First-principles data

r2SCAN predicts that Ba<sub>2</sub>CaRuSe<sub>6</sub> (I4/m) has a formation energy per atom of -1.3 eV per atom.
r2SCAN gives Al3PN2 (P3m1) a formation energy per atom of -1.0 eV per atom.
SCAN gives BVO4 (I-4) a formation energy per atom of -2.6 eV per atom.
LAK predicts that Ba<sub>2</sub>Ag (R-3m) (remark: doubtful: it includes the strain energy of another functional's geometry) has a formation energy per atom of -0.1 eV per atom.
HSE06 predicts that Ba<sub>2</sub>SrInN (P4/mmm) (remark: doubtful: it includes the strain energy of another functional's geometry) has a formation energy per atom of -0.4 eV per atom.
MACE-MPA-0 (machine-learned potential) predicts that ZrCd<sub>2</sub> (Fddd) has a formation energy per atom of 0.1 eV per atom.
PET-OMat-S (machine-learned potential) predicts that Co3AsTe4 (I-42m) has a formation energy per atom of 0.2 eV per atom.
SevenNet-l3i5 (machine-learned potential) predicts that AlPdNiIn (F-43m) has a formation energy per atom of -0.5 eV per atom.
PBEsol predicts that YScCu<sub>2</sub>Si<sub>2</sub> (Imm2) has a formation energy per atom of -0.7 eV per atom.
PBEsol gives In<sub>3</sub>AlP<sub>3</sub>As (Cm) a formation energy per atom of -0.3 eV per atom.
HSE06 gives Be<sub>3</sub>HgS<sub>2</sub>Se<sub>2</sub> (Fmm2) a formation energy per atom of -0.8 eV per atom.
PBEsol gives Y2NiAuC (P4/mmm) a formation energy per atom of -0.6 eV per atom.
PBEsol predicts that MgCdAl<sub>4</sub>O<sub>8</sub> (F-43m) has a formation energy per atom of -2.8 eV per atom.
MS-B86bl predicts that Ta<sub>2</sub>MoSi<sub>6</sub> (C222) has a formation energy per atom of -0.4 eV per atom.
rev-vdW-DF2 gives Zr<sub>2</sub>Ta<sub>2</sub>Au (I4/mmm) (remark: doubtful: it includes the strain energy of another functional's geometry) a formation energy per atom of -0.2 eV per atom.
r2SCAN gives ZnAl<sub>4</sub>Sb<sub>4</sub>S (R3m) a formation energy per atom of -0.4 eV per atom.
r2SCAN gives ScSbO<sub>3</sub> (R3m) a formation energy per atom of -2.6 eV per atom.
PET-OMat-S (machine-learned potential) gives LaPdTe (P-6m2) a formation energy per atom of -1.2 eV per atom.
r2SCAN gives EuScZn<sub>4</sub> (Pmmm) a formation energy per atom of -0.3 eV per atom.
PBEsol gives Ga<sub>3</sub>B<sub>2</sub>Bi<sub>5</sub> (I-4m2) a formation energy per atom of 0.5 eV per atom.
PBEsol gives NiPt<sub>4</sub>Al<sub>5</sub> (P4/mmm) a formation energy per atom of -0.9 eV per atom.
rev-vdW-DF2 gives Nb2Ge (P4/nmm) a formation energy per atom of -0.4 eV per atom.
PBEsol predicts that Ga<sub>3</sub>AlAsSb<sub>3</sub> (Pmm2) has a formation energy per atom of -0.2 eV per atom.
r2SCAN+rVV10 gives PdAg<sub>2</sub>F<sub>6</sub> (P-31m) (remark: doubtful: it includes the strain energy of another functional's geometry) a formation energy per atom of -1.5 eV per atom.